[RPBE] single silver adatom at the B-type step edge, with its triangular microfacet, on ruthenium (0001): step-foot site energy referenced to the terrace = -0.256 eV
[RPBE] single Sb adatom at a close-packed step on the Al(100) surface: step-foot site energy referenced to the terrace = 0.031 eV